First-principles data

With HSE06-D3(BJ) on r²SCAN+rVV10 geometries, we obtain for a bilayer of H-WSeTe (Se-W-Te from the bottom) in AbA AcA stacking (sites lettered from the bottom, anions in capitals) (remark: not checked against measurements; sensitive to the layer spacing, which this method didn't relax) a stacking energy relative to AbA BaB of 166.56 meV per unit cell.